Simulation summary

| compound | method | interface energy per unit area [J/m2] |
|---|---|---|
| NiGe contact on diamond(111) | r2SCAN meta-GGA | 3.68 |
| Nb2AlC contact on GaAs(110) | r2SCAN meta-GGA | 0.39 |
| ZrSi2 contact on Si(110), with B segregation | r2SCAN meta-GGA | 1.27 |
| NiAs on GaN(000-1) | r2SCAN meta-GGA | 1.49 |
| MoRh3 contact on β-Ga2O3(100) | r2SCAN meta-GGA | 2.42 |
| Hf2Ga3 on diamond(001) | r2SCAN meta-GGA | 3.65 |
| PdSb contact on GaN(000-1) | r2SCAN meta-GGA | 1.56 |
| ScCu contact on Si(001) | r2SCAN meta-GGA | -0.91 |
| ScSi on Ge(001) | r2SCAN meta-GGA | 0.44 |
| PtSi contact on Si(111), with Ga segregation | r2SCAN meta-GGA | 0.71 |
| NbGa3 contact on 4H-SiC(000-1) | r2SCAN meta-GGA | 1.54 |
| Gd3Si5 contact on Si(001), with Te segregation | r2SCAN meta-GGA | 0.92 |
| Ru contact on CdSe(0001) | r2SCAN meta-GGA | 1.49 |
| Hf5Ge3 on AlGaN2(000-1) | r2SCAN meta-GGA | 0.45 |
| ZrSi contact on Si(110), with In segregation | r2SCAN meta-GGA | 1.46 |
| NiAs2 contact on SiGe(110) | r2SCAN meta-GGA | 0.83 |
| NbIr3 contact on InAlAs2(001) | r2SCAN meta-GGA | 1.23 |
| PdTe on Ge(111) | r2SCAN meta-GGA | 0.50 |
| Ni2B contact on InAlAs2(001) | r2SCAN meta-GGA | 1.31 |
| TaV2 contact on In2AsP(110) | r2SCAN meta-GGA | -0.08 |
| VB contact on 3C-SiC(001) | r2SCAN meta-GGA | 2.58 |
| Pd2As contact on β-Ga2O3(-201) | r2SCAN meta-GGA | 1.60 |
| NbPt2 contact on 6H-SiC(0001) | r2SCAN meta-GGA | 1.45 |
| WB2 on ZnS(001) | r2SCAN meta-GGA | 1.62 |
| YIr2 contact on GaN(10-10) | r2SCAN meta-GGA | 1.10 |
| CaSi contact on Si(111), with Ga segregation | r2SCAN meta-GGA | 0.50 |
| Hf2Au on GaP(110) | r2SCAN meta-GGA | -0.21 |
| Ti5Ge3 on InAlAs2(001) | r2SCAN meta-GGA | 0.42 |
| V2AlC contact on CdZnTe2(001) | r2SCAN meta-GGA | 0.73 |
| YNi contact on 4H-SiC(000-1) | r2SCAN meta-GGA | 1.03 |
| La5Si3 contact on Si(001), with P segregation | r2SCAN meta-GGA | -0.26 |
| AuCu3 on ZnO(0001) | r2SCAN meta-GGA | 1.16 |